DFT results

Si, (H<sub>i</sub> + H<sub>i</sub>) complex, charge 0, nearly D2d symmetry, local vibrational mode: the 3rd highest of 4, mainly a rattling of the whole H2 molecule by HSE06 at r²SCAN's lattice → harmonic vibrational frequency (64-site supercell, single k-point) 776 cm⁻¹
AlN, (N<sub>i</sub> + Hf<sub>Al</sub>) complex, charge -2, Cs symmetry, local vibrational mode: the 3rd highest of 3, mostly of atoms other than the defect's N by r2SCAN → harmonic wavenumber 1035 cm⁻¹, harmonic vibrational frequency (72-site supercell, single k-point) 1026 cm⁻¹, localised-mode wavenumber in the harmonic approximation for ¹⁵N rather than ¹⁴N on the defect's N site 1033 cm⁻¹, vibrational frequency in the harmonic approximation with an N at 2.31 Å from the defect's N labeled as ¹⁵N rather than ¹⁴N 1009 cm⁻¹